DFT results

ScTiNi2Pd4 in P-4m2 by r2SCAN => theoretical density 9.293 g/cm3, mean distance to the closest neighbouring atom 2.674 angstrom, mean Pd–neighbor distance (12 nearest neighbors) 2.719 angstrom, mean Ni–neighbor distance (12 nearest neighbors) 2.719 angstrom